{"formula": "Ba2SrAu2Pb", "sg": "P-3m1", "xc": "GGA-PBE", "mass per unit volume [g/cm³]": 7.86, "decomposition energy ΔEd (compound minus competing phases) [meV atom⁻¹]": 58, "cohesive energy [eV atom⁻¹]": 3.05, "density of states at the Fermi level [per eV per atom]": 0.35}
{"formula": "LiTaTeO6", "sg": "P21", "xc": "r²SCAN", "calculated minimum direct energy gap [eV]": 3.33}
{"formula": "Ni6MnO8", "sg": "Cm", "xc": "r2SCAN+U", "site magnetic moment (max.) [μ_B]": 2.65, "magnetization [T]": 0.24, "energy by which FM order is favored over the best competing order [meV per magnetic atom]": -70}
{"formula": "Ba4Mg2Fe2O11", "sg": "Amm2", "xc": "HSE", "calculated band gap [eV]": 1.05}
{"formula": "Cr2O4(IO3)", "sg": "P1", "xc": "r2SCAN+rVV10", "energy of exfoliation [meV/Å²]": 39.8}
{"formula": "AuGaSe2", "sg": "Cc", "xc": "r2SCAN+rVV10", "ΔHf [eV atom⁻¹]": -0.41}
{"formula": "KNaFeO(PO4)", "sg": "Pbcn", "xc": "r²SCAN", "mass per unit volume [g/cm³]": 3.27, "decomposition energy ΔEd (compound minus competing phases) [meV atom⁻¹]": 23, "cohesive energy [eV atom⁻¹]": 4.89}
{"formula": "Mg2RuAg", "sg": "Fm-3m", "xc": "r²SCAN", "magnetic moment [μB/atom]": 0.00}
{"formula": "CsNaFe2O4", "sg": "P21", "xc": "GGA-PBE", "ΔHf [eV atom⁻¹]": -1.48}
{"formula": "Ga2SnGe2Te3", "sg": "R3m", "xc": "TASK", "calculated Eg^dir − Eg (TASK) [eV]": 0.00}
{"formula": "NaCd3SeI5", "sg": "Cm", "xc": "HSE", "calculated band gap [eV]": 2.94}
{"formula": "Li4MnCu4P", "sg": "P4/n", "xc": "r²SCAN", "magnetic moment [μB/atom]": 0.42}